| crystal | symmetry | method | result |
|---|---|---|---|
| Mg₂Pt₄ZnSi₃ | P-4m2, no. 115 | r2SCAN | resistivity times mean free path along worst axis 20.4 ×10⁻¹⁶ Ω m² |
| PdCr₂O₆ | Pnnm, no. 58 | r²SCAN+U | mean spins with what they induce (Cr) 2 μB |
| KSb₄F₁₃ | I-4, no. 82 | r2SCAN | calculated least direct gap with spin-orbit coupling 5.42 eV |
| ZnCl₆ | P-1, no. 2 | r²SCAN+rVV10 | hole mass (at 9° from [1−10]) 1.2 m_e; hole mass (at 19° from [111]) 1.5 m_e; hole mass (at 32° from [11−1]) 21 m_e |
| La₂Pd₃AgGe₄ | P-4m2, no. 115 | r2SCAN | colour CIELAB (L*) 75; colour CIELAB (a*) -3; colour CIELAB (b*) 6; colour CIELAB (C*) 6 |
| La3AuGeSe7 | P63 | r²SCAN+rVV10 shifted to the HSE06 gap | calculated onset above band gap 0.31 eV; onset of direct absorption at 10 per μm 2.90 eV; direct absorption at 589 nm 0.00 per μm; efficiency of an ideal solar cell 0.5 μm thick by direct absorption 12.6 % |
| HfFe₂Si₂ | Pbcm, no. 57 | r2SCAN | bulk modulus 171 GPa |
| C₄H₁₆N₂O₈S₂Zn | C2/m, no. 12 | r²SCAN+rVV10 | distance to the next valence band 0.00 eV |
| AlCrS₃ | Pnma, no. 62 | r2SCAN | quadrupole coupling size (Cr) 3.08 MHz; highest NQR line (Cr) 1.66 MHz |
| C₈H₇IO | Cc, no. 9 | HSE06 | calculated band gap 3.78 eV |
| ScNi₄In | F-43m, no. 216 | r2SCAN | permittivity at 633 nm (ε1) -5.0; permittivity at 633 nm (ε2) 14 |
| CuMg₃Sn₂S₈ | Imm2, no. 44 | r2SCAN | energy of formation -0.92 eV per atom |